First-principles data

amorphous In-Ga-Zn-O (In:Ga:Zn = 2:1:3), In atom (bonded to 6 O at 2.09 to 2.47 Å), pristine structure from quench run 6
functional: LAK on r2SCAN geometries
remark: such values missed their lab check, which had only other elements; a learned potential made the glass; the sign means little, as η is near 1
¹¹⁵In quadrupolar coupling constant C_Q: 124 MHz

amorphous In-Ga-Zn-O (In:Ga:Zn = 4:1:1), In atom (bonded to 6 O; 3.73 Å from the defect) at interstitial H (charge -1; as H on metal; nearest metals Zn at 1.6 Å, In at 1.9 Å, Ga at 2.8 Å, In at 2.9 Å and Ga at 3.0 Å)
functional: LAK on r2SCAN geometries
remark: such values missed their lab check, which had only other elements; a learned potential made the glass; usually not the lowest form at this charge; includes a lasting rearrangement of the glass; the sign means little, as η is near 1
¹¹⁵In quadrupolar coupling constant C_Q: -109 MHz